Simulation summary

- Ti2PtSi2 (space group C2/m): DFT-r2SCAN real permittivity ε′ at 633 nm 2.6, imaginary part of the relative permittivity at 633 nm 21
- Li2Zn(CO3)2 (space group R-3): DFT-r2SCAN effective mass of electrons in the (001) plane 0.80 m_0, effective electron mass in the c direction 0.92 m_0
- SnIr2Te6 (space group C2/m): r2SCAN+rVV10 free-carrier plasma energy without interband screening 2.80 eV, minimum Drude plasma frequency over polarization directions 2.02 eV, lowest-energy plasmon 17.97 eV, solar absorptivity of the opaque material 51 %, visible transmittance T_vis at a film thickness of 10 nm 23 %, energy width ΔE of the hyperbolic window 0.00 eV
- Ni(ClO4)2 (space group R-3): r2SCAN+rVV10 shear modulus of elasticity 24.3 GPa, E-modulus 55.7 GPa, Poisson ratio 0.14, D_calc 3.16 g cm⁻³, bulk modulus 23.4 GPa, elastic anisotropy (universal index) 0.87
- ScHf5Si4 (space group P4/m): DFT-r2SCAN net magnetic moment μ 0.1 μ_B/atom
- SrGeIrO6 (space group P-31c): DFT-r2SCAN volume per atom 13 A^3/atom
- CaEuTe2 (space group R-3m): r2SCAN+rVV10 formation energy -1.9 eV/atom
- Ba2NiZn3Ge4 (space group P-4m2): DFT-r2SCAN ε_2 at 0.5 eV excluding the intraband (Drude) term 81, ε_2 at 0.75 eV excluding the intraband (Drude) term 51, ε_2 at 1 eV excluding the intraband (Drude) term 27, ε_2 at 1.25 eV excluding the intraband (Drude) term 17, ε_2 at 1.5 eV excluding the intraband (Drude) term 12, ε_2 at 2 eV excluding the intraband (Drude) term 14
- CrRu5Ir6 (space group Cmmm), 99Ru Mössbauer spectrum: DFT-r2SCAN average isomer shift relative to Ru metal -0.11 mm/s
- Na4CaCl6 (space group Cmcm): DFT-r2SCAN m*_h,∥c 1.9 m_0, m_h* (∥ b) 4.1 m_0, a-axis hole effective mass 4.2 m_0
- FeGeF4 (space group C2/c): r2SCAN+U+rVV10 m_dh* 16 m_0, effective valence band density of states (300 K) 1.6e+21 per cm³, E(VB) − E(VB−1) in the spin channel of the valence-band maximum 0.10 eV
- Na2Rh3O6 (space group C2/m): DFT-r2SCAN volume per atom 12 A^3/atom
- ScRu2Al2 (space group P4/mbm): DFT-r2SCAN Sc 3d PDOS at E_F (states/eV/Sc atom) 0.39, Ru 4d PDOS at E_F (states/eV/Ru atom) 0.43, Al 3p PDOS at E_F (states/eV/Al atom) 0.14
- ScNi2Al3 (space group P6/mmm): DFT-r2SCAN L* (CIELAB colour) 74, a* value -4, CIELAB b* (+ yellow, − blue) 6, C* 8
- AcIr3Ge2 (space group P6/mmm): DFT-r2SCAN ε_2 at 3 eV excluding the intraband (Drude) term 9.4, ε_2 at 5 eV excluding the intraband (Drude) term 7.6
- GdCuO2 (space group P63/mmc): DFT-r2SCAN density-of-states mass of conduction electrons 2.3 m_0, 300 K effective density of conduction-band states N_C 8.8e+19 per cm³, energy separation to the next conduction band of the same spin 0.00 eV, hole eff. mass 5.4 m_0, m_dh* 14 m_0, effective valence band density of states (300 K) 1.4e+21 per cm³